crystal, symmetry, theory, 1D u_rms(Cr) at 298 K [Å], 1D u_rms(Al) at 298 K [Å], 1D u_rms(C) at 298 K [Å]
Cr₂AlC (chromium aluminium carbide), "R-3m, no. 166", r2SCAN, 0.061, 0.081, 0.066